DFT results

non-crystalline In–Ga–Zn oxide with [In]:[Ga]:[Zn] = 4:1:1, O atom (bonded to 2 In and 2 Zn at 1.89 to 2.17 Å), defect-free, quenched sample 1 / HSE06 on r²SCAN geometries (remark: such values missed their lab check; a learned potential made the glass) / quadrupole coupling C_Q of ¹⁷O 2.61 MHz
amorphous Ga-Zn oxide (Ga:Zn = 5:1), O atom (bonded to 2 Ga and 1 Zn; 3.50 Å from the defect) at interstitial H (charge +1; as a hydroxyl; nearest metals Ga at 2.5 Å, Zn at 2.6 Å, Ga at 2.8 Å, Ga at 3.4 Å and Zn at 3.5 Å) / HSE06 on r²SCAN geometries (remark: such values missed their lab check; a learned potential made the glass; includes a lasting rearrangement of the glass) / quadrupole coupling C_Q of ¹⁷O -5.07 MHz
InGaZnO<sub>4</sub> in the amorphous state, O atom (bonded to 1 In, 1 Ga and 1 Zn; 2.84 Å from the defect) at an O vacancy holding one H (charge +1; as H on metal; the missing O was bonded to 2 In, 1 Ga and 1 Zn; nearest metals In at 2.0 Å, Zn at 2.1 Å, Ga at 2.2 Å, In at 2.8 Å and Zn at 3.2 Å) / r2SCAN meta-GGA (remark: such values missed their lab check; a learned potential made the glass) / quadrupole coupling C_Q of ¹⁷O 4.92 MHz / field-gradient asymmetry η 0.51
a-In-Ga-O (cation ratio In:Ga = 3:1), O atom (bonded to 3 In; 2.83 Å from the defect) at interstitial H (charge -1; as H on metal; nearest metals In at 1.9 Å, In at 2.0 Å, Ga at 2.8 Å, Ga at 3.2 Å and In at 3.4 Å) / r2SCAN meta-GGA (remark: such values missed their lab check; a learned potential made the glass; usually not the lowest form at this charge) / quadrupole coupling C_Q of ¹⁷O 4.50 MHz / field-gradient asymmetry η 0.29
non-crystalline In–Ga–Zn oxide with [In]:[Ga]:[Zn] = 1:3:2, O atom (bonded to 2 Ga and 2 Zn; 2.93 Å from the defect) at an O vacancy holding one H (charge +1; as H on metal; the missing O was bonded to 1 In, 1 Ga and 2 Zn; nearest metals Ga at 1.7 Å, Zn at 2.1 Å, Zn at 2.3 Å, In at 2.8 Å and Ga at 3.5 Å) / HSE06 on r²SCAN geometries (remark: such values missed their lab check; a learned potential made the glass) / quadrupole coupling C_Q of ¹⁷O 2.98 MHz
Ga<sub>2</sub>O<sub>3</sub> in the amorphous state, O atom (bonded to 3 Ga; 3.69 Å from the defect) at an O vacancy holding one H (charge +1; as H on metal; the missing O was bonded to 3 Ga; nearest metals Ga at 1.8 Å, Ga at 2.0 Å, Ga at 2.3 Å, Ga at 3.1 Å and Ga at 3.2 Å) / r2SCAN meta-GGA (remark: such values missed their lab check; a learned potential made the glass) / quadrupole coupling C_Q of ¹⁷O 5.32 MHz / field-gradient asymmetry η 0.34
amorphous In-Ga-Zn oxide (In:Ga:Zn = 2:1:2), O atom (bonded to 1 In and 3 Zn; 3.02 Å from the defect) at interstitial H (charge -1; as H on metal; nearest metals Zn at 1.6 Å, In at 2.0 Å, Zn at 2.8 Å, Zn at 3.5 Å and Zn at 3.6 Å) / LAK on r²SCAN geometries (remark: such values missed their lab check; a learned potential made the glass; usually not the lowest form at this charge) / quadrupole coupling C_Q of ¹⁷O 1.24 MHz
In<sub>2</sub>O<sub>3</sub> in the amorphous state, O atom (bonded to 4 In; 2.85 Å from the defect) at interstitial H (charge -1; as a hydroxyl; nearest metals In at 2.6 Å, In at 2.7 Å, In at 2.8 Å, In at 2.9 Å and In at 3.0 Å) / HSE06 on r²SCAN geometries (remark: such values missed their lab check; a learned potential made the glass; metals trap two of the electrons, and in HSE06 such forms are almost never as stable as charge +1; includes a lasting rearrangement of the glass) / quadrupole coupling C_Q of ¹⁷O 1.64 MHz